When a (0001)-oriented surface of YZnPO (space group R-3m, #166) is calculated with r²SCAN, the γ_surf is 0.54 J m-2. When a (311)-oriented surface of BiGaO4 (space group Cmmm, #65) is calculated with r²SCAN, the γ_surf is 0.64 J m-2. We ran r²SCAN on the (001) surface of KLaPdO3 (space group C2/m) and found that its γ_surf is 0.45 J m-2. We ran r²SCAN on a (001)-oriented surface of TiTaSbO6 (space group P-1, #2) (another termination) (remark: may be polar) and found that its γ_surf is 1.57 J m-2. When a (100)-oriented surface of Hg2TeS (space group Pna21, #33) is calculated with r2SCAN+rVV10, the γ_surf is 0.27 J m-2. When the (101) surface of Ce2Ru3Ir3B4 (space group P2/m) is calculated with r²SCAN, the γ_surf is 2.29 J m-2. We ran r²SCAN on a (311)-oriented surface of Ti2TcCo (space group Fm-3m, #225) and found that its γ_surf is 2.92 J m-2. When a (10-1)-oriented surface of SrCa3Ni4(SO4)8 (space group C2, #5) is calculated with r²SCAN, the γ_surf is 0.72 J m-2. We ran r²SCAN on the (110) surface of AgAlO2 (space group Pna21) (remark: may be polar) and found that its γ_surf is 1.17 J m-2. We ran r²SCAN on a (001)-oriented surface of LaSc2Si4 (space group Immm, #71) and found that its γ_surf is 1.12 J m-2. When the (116) surface of CsNaCdS2 (space group I-4m2) is calculated with r²SCAN, the γ_surf is 0.32 J m-2. When a (0001)-oriented surface of melonite (NiTe2) (spin polarisation off) is calculated with r2SCAN+D4, the γ_surf is 0.29 J m-2. We ran r²SCAN on a (111)-oriented surface of SrCa3Ti8F40 (space group Cm, #8) and found that its γ_surf is 0.19 J m-2. We ran r²SCAN on the (210) surface of TaRhP (space group Pnma) and found that its γ_surf is 1.59 J m-2. We ran r²SCAN on a (001)-oriented surface of NiIrGe2 (space group P21/m, #11) (spin polarisation off) and found that its γ_surf is 1.64 J m-2. We ran r2SCAN+rVV10 on a (100)-oriented surface of In7NbSe20 (space group P1, #1) and found that its γ_surf is 0.24 J m-2.